Simulation summary

H6 Li1 Na2 Rh1 (space group P-3m1, No. 164), (0001)-plane biaxial strain: -0.8%; RS-DDH; calculated smallest direct gap 5.643 eV
ordered KAl$_{0.5}$In$_{0.5}$Te$_2$ (space group I-42m, No. 121); DFT (PBEsol); calculated smallest direct gap 1.367 eV
ordered Mg$_{0.25}$Hg$_{0.75}$Se (space group I-42m, No. 121); HSE06 hybrid DFT; calculated smallest direct gap 0.750 eV
ordered AlP$_{0.2}$As$_{0.2}$Sb$_{0.6}$ (space group Imm2, No. 44), 2 GPa; GW (G0W0@PBEsol); calculated smallest direct gap 1.518 eV
Ba1 O2 Zn1 (space group P3$_1$21, No. 152); HISS; calculated smallest direct gap 4.724 eV
La1 Mo2 N6 Y1 (space group Amm2, No. 38), (010)-plane biaxial strain: -1.5%; HISS; calculated smallest direct gap 2.189 eV
Sr2LuPO6 (space group Fm-3m), started as C2/m; DD-RSH-CAM; calculated smallest direct gap 8.333 eV
BeCu2SiTe4 (space group I-42m); HSE06 hybrid DFT; calculated smallest direct gap 1.097 eV; hole mass (harmonic mean over directions) 0.248 m_e